Calculated properties

B6 Mg2 Mn1 (No. 12) / PBE / net moment: 0.30 μB/atom
Bi1 Mn1 Sb1 Te4 (No. 160), 2D form, 1L / LDA / net moment: 0.71 μB/atom